Computed values

We ran HISS on monoclinic Ga2In2AsP3 [Pm, #6] and found that its average volume per atom is 23.1 Å³/atom.